Computed values

Formula & Symmetry & Case & Theory & Remark & ²⁹Si a_iso [MHz] & ²⁹Si anisotropic HFCC A_aniso (A∥ = A_iso + 2A_aniso) [MHz] \\
\hline
4H-SiC & - & Al–Cl complex (Al_Si–Cl_C), 4H polytype, charge -1, spin 1/2, on the hexagonal site of C and the quasi-cubic site of Si, about C1 symmetry, nucleus: Si with 4 C at 1.88 to 1.90 Å and 1 Si at 2.63 Å, 2.63 Å from the atom with the most spin & r2SCAN on HSE06 geometries & the isotropic part lacks core polarization & -11.7 & -1.19 \\
alpha-quartz SiO₂ & P3₂21 & B–Zr complex (B_Si–Zr_Si), charge 0, spin 1/2, about C1 symmetry, nucleus: Si with 4 O at 1.61 to 1.63 Å, 3.9 Å from the atom with the most spin & HSE & the isotropic part lacks core polarization & 1.45 & -0.16 \\
ZrSiO₄ & I4₁/amd & F–vacancy complex (F_O–Va_O), charge 0, spin 1/2, about Cs symmetry, nucleus: Si with 2 O at 1.68 Å, with the most spin & HSE & this charge is never the stable one; the isotropic part lacks core polarization & 12.3 & -48.7 \\
Si & - & Au–Sb complex (Au_Si–Sb_Si), charge +1, spin 1/2, about Cs symmetry, nucleus: Si with 4 Si at 2.35 to 2.37 Å, 7.81 Å from the atom with the most spin, mean of 2 alike & DD-PBE0 on HSE06 geometries & the ground state is unsure; the isotropic part lacks core polarization & -9.10 & -2.26 \\
β-Si₃N₄ & P6₃/m & C–Hf complex (C_Si–Hf_Si), charge +1, spin 1/2, about C1 symmetry, nucleus: Si with 4 N at 1.73 to 1.74 Å, 1.73 Å from the atom with the most spin & HSE & the isotropic part lacks core polarization & 29.6 & 0.66 \\
HfSiO₄ & I4₁/amd & substitutional Co impurity at the Hf site (Co_Hf), charge -1, spin 2, about C2v symmetry, nucleus: Si with 4 O at 1.63 to 1.64 Å, 3.61 Å from the atom with the most spin, mean of 2 alike & PBEsol on HSE06 geometries & the isotropic part lacks core polarization & -4.51 & -0.85 \\